DFT results

When the reaction O-H* + BCl3 + NH3 → O-BCl2* + NH3·HCl (first ligand exchange) on α-cristobalite SiO₂(101) surface with 4.9 single silanol groups/nm² (1.63 nm² supercell) is calculated with r²SCAN+rVV10 (remark: not checked against measurements), the pre-reaction co-adsorption energy of both molecules, negative if bound is -1.40 eV and the ΔE_rxn from separated reactants to products still adsorbed on the surface is -2.36 eV. When N₂H₄ adsorbed on a Ru(10-15) slab already carrying 2.4 Me-amd per nm² (1.69 nm² cell, Me-amd: N,N'-dimethylacetamidinate) is calculated with rev-vdW-DF2, the d_min(N–Ru), adsorbate N to surface Ru is 2.18 angstrom, the r(N–H) within the adsorbate is 1.03 angstrom and the adsorbate N–N bond length is 1.48 angstrom. We ran r²SCAN+rVV10 on rescaled rev-vdW-DF2 geometries on O occupying an interstitial site under the N-terminated (10-11) surface of epsilon-TaN (O coverage 9.5 atoms/nm² (8 per cell), most weakly bound atom at its most stable site 2.15–4.3 Å below the surface, the rest staying adsorbed) (remark: the same calculation in rev-vdW-DF2 missed its lab check on pure metals; the layer reconstructs the surface, and other reconstructions may be lower; a whole plane shifted sideways, so it may depend on the slab's size; metastable, as a structure with a displaced host atom lies lower; reference state: metastable, as a structure with a displaced host atom lies lower) and found that its ΔE vs. O(ads) is 1.46 eV. We ran r²SCAN on HSE06 geometries on the nitrogen interstitial in zincite (OZn) (charge 0, spin 1/2, about Cs symmetry, nucleus: Zn with 1 N at 1.94 Å and 3 O at 1.97 to 1.99 Å, 1.94 Å from the atom with the most spin) (remark: the isotropic part lacks core polarization) and found that its ⁶⁷Zn isotropic hyperfine interaction A_iso is -31.0 MHz and its axial component (A∥ − A_iso)/2 of the ⁶⁷Zn hyperfine tensor is -2.10 MHz. We ran r²SCAN on an O vacancy near the interface of SiO₂ on the polar faces of 4H-SiC (3.5 Å into the amorphous SiO2 from interface 1, the Si face, (0001), of 4H-SiC against SiO2, total charge 0, reaction: Si-Si + a free H atom → Si• + H-Si, or a bridge of H) (remark: one path at one site in one model; not checked against measurements) and found that its TS energy vs. the neutral site alone plus a free H atom is 0.24 eV. When cobalt incorporated on the aluminum sublattice in wurtzite AlN (M_tot = 4 μ_B at q = 0, M_tot = 3 μ_B at q = -1) is calculated with r²SCAN, the ΔQ (0/-1) is 0.77 amu^½ Å and the max. atomic displacement, 0/-1 is 0.09 angstrom. We ran HISS on near-interface N vacancy in Al₂O₃/GaN(0001) (6.2 Å deep in GaN, interface 2, N-face (000-1) GaN/Al₂O₃) (remark: one site in one model; the same calculation in HSE06 missed its lab check) and found that its defect transition level (+3/+1) above E_V of GaN is 0.79 eV, its defect transition level (+1/0) above E_V of GaN is 3.52 eV and its defect transition level (0/-1) above E_V of GaN is 3.61 eV. We ran RPBE ΔSCF on r²SCAN+rVV10 geometries on a Cl atom (in Cl3Ta; bonded to Ta, and to 3 Ta of the surface; one of 2 alike) of reacted TaCl5 (split into Cl3Ta (on Ta) and 2 × Cl (on Ta)) on clean Ta(110) surface (θ = 0.81 nm⁻²) (remark: its lab check passed, but had no case like this; other products may be lower) and found that its Cl 2p3/2 BE (vs. E_F, one-point calibration to experiment) is 200.22 eV. When migration of the titanium vacancy in SiTi in #62 (self-diffusion, cell setting with b < c < a) is calculated with r²SCAN, the relaxation volume in the lowest-energy state is -2.0 Å³ and the relaxation volume ΔV_rel at the transition state is 6.6 Å³. We ran rev-vdW-DF2 on a bilayer of SnSSe (Se-Sn-S from the bottom) on SnSe2 in AbC BcA stacking (sites lettered from the bottom, anions in capitals, strained to a common lattice) (remark: not checked against measurements) and found that its out-of-plane potential difference (top minus bottom, in vacuum) is -332.1 mV, its ω_shear (rigid layers) is 12.8 cm⁻¹ and its interlayer breathing mode of rigid layers is 26.7 cm⁻¹. We ran HSE on rhenium incorporated on the titanium sublattice in tetragonal O₃SrTi (M_tot = 2 μ_B at q = +1, M_tot = 3 μ_B at q = 0) (remark: depends on the cell's size; may include a distortion of the host itself) and found that its (1+/0) thermodynamic transition level above the valence band edge is 2.47 eV and its donor ionization energy (1+/0) is 0.88 eV. We ran RPA@PBEsol//r²SCAN+rVV10 on the reaction H2O(g) → O(surface) + H2(g) on Ge(100)-(2×1) with each dimer capped by two H, one per atom, plus 1.6 adsorbed O per nm² (1.28 nm² surface cell) (remark: r2SCAN+rVV10 missed its lab check on metals; a rebuilt layer, which a real surface needn't reach) and found that its average reaction energy from zero to this coverage is -0.13 eV.